{"compound": "reaction Mo(N(CH3)2)* → Mo(CH3NCH2)* + H* on Mo(110)", "method": "harmonic transition-state theory on r²SCAN+rVV10//rev-vdW-DF2", "remark": "the same calculation in rev-vdW-DF2 missed its lab check on barriers", "log10 of the forward rate constant in s⁻¹ at 200 °C": 6.9, "log10 of the forward rate constant in s⁻¹ at 300 °C": 7.9, "log10 of the forward rate constant in s⁻¹ at 400 °C": 8.7, "log10 of the backward rate constant in site⁻¹ s⁻¹ at 300 °C and unit coverages": -0.4}
{"compound": "InGaZnO₄", "space_group": "P2/m", "system": "Gaᵢ, Ga and Zn ordered in rows, charge +2, spin 1/2, about Cs symmetry, nucleus: O with 2 Ga at 1.93 to 2.03 Å and 2 In at 2.27 Å, 3.07 Å from the atom with the most spin", "method": "r²SCAN on HSE06 geometries", "remark": "this charge is never the stable one", "quadrupolar coupling constant χ of oxygen-17 [MHz]": -1.90, "Voronoi spin population of the atom [electrons]": 0.068}